Calculated properties

Within HSE06 on r2SCAN+rVV10 geometries, a free-standing (110) slab of tetragonal (P42/nmc) ZrO2 with 6 cation layers (indexed in a 3.6 × 3.6 × 5.2 Å basis, double-sided H2O adsorption, 1 per side per 26 Å² cell) (remark: not checked against measurements; it may have no barrier to the lower form; sensitive to the arrangement of H; only metastable; the k-mesh can miss a band edge) is found to have a χ (from bulk CBM, face with higher E_vac) of 2.23 eV and a bulk-referenced electron affinity (lower-vacuum-level side) of 2.14 eV. Within r2SCAN+rVV10, a free-standing (111) slab of monoclinic (P21/c) Hf0.5Zr0.5O2 with 5 cation layers (alternate-plane Hf/Zr ordering, ε_biaxial = -1.5%, bare surfaces) (remark: not checked against measurements; the k-mesh can miss a band edge) is found to have a χ (from bulk CBM, face with higher E_vac) of 3.03 eV and a bulk-referenced electron affinity (lower-vacuum-level side) of 3.00 eV. Within r2SCAN+rVV10, a free-standing brookite TiO2 nanosheet with (001) faces and 5 cation layers (indexing cell: 9.2 × 5.4 × 5.1 Å, adsorbates: none) (remark: not checked against measurements; the k-mesh can miss a band edge) is found to have a bulk-referenced electron affinity (average of the two surfaces) of 4.76 eV. Within one-shot HSE06 on r2SCAN+rVV10 orbitals and geometries, an unsupported 4-cation-layer (111) slab cleaved from ferroelectric o-HfO2 (Pca21) (polar axis [001], positive face: F⁻ added, negative face: O → F, 1 each per 45 Å²) (remark: not checked against measurements; the k-mesh can miss a band edge) is found to have an electron affinity E_vac − E_C (bulk E_C, surface with positive bound polarization charge) of 2.45 eV and a bulk-referenced electron affinity (negative polarization face) of 1.86 eV.